crystal  theory  remark  result
F-43m CdSe(110) on P42/mnm GeO2(110)  r2SCAN+rVV10 with HSE06 band edges  -  ΔE_v (CdSe relative to GeO2) 2.10 eV; ΔE_c (CdSe relative to GeO2) -0.26 eV
cubic AlAs(110) on top of chalcopyrite MgGeP2(101)  r2SCAN+rVV10 with HSE06 band edges  -  ΔE_v (AlAs relative to MgGeP2) -0.02 eV; ΔE_c (AlAs relative to MgGeP2) -0.13 eV
P4/nmm TaMoN(001) on Ia-3 AgSbF6(100)  r2SCAN+rVV10  -  minimum interfacial distance 1.99 Å; interface dipole potential -2.41 eV
interface of β-Ga2O3 with β-AlGaO3, pseudomorphic on β-Al1.25In0.25Ga0.5O3(001)  a dielectric-dependent hybrid + spin-orbit coupling  this method failed a lab check: barrier for holes  ΔE_v (β-Ga2O3 relative to β-AlGaO3) 0.095 eV
RhSi on an O-terminated diamond(111) substrate  DFT (r2SCAN)  -  interface energy E_int -4.04 J/m²
amorphous SiO2 covered by BaTa  DFT (r2SCAN)  a learned potential made the glass  metal gate effective work function 2.811 eV; work function of the separated electrode 2.252 eV
TaB on BeTe(001)  r2SCAN with HSE06 band edges  this method failed its lab check  Φ_Bn 1.86 eV; Φ_Bp 0.55 eV
Sm on AlGaSb2(110)  DFT (r2SCAN)  -  interface energy E_int -2.35 J/m²